First-principles data

Calculations on the (100) facet of IrZrSi (#62) (film thickness 9.8 Å) with vdW-DF2 yield a density of states within about 0.2 eV of the Fermi level of 0.591 states/eV per atom.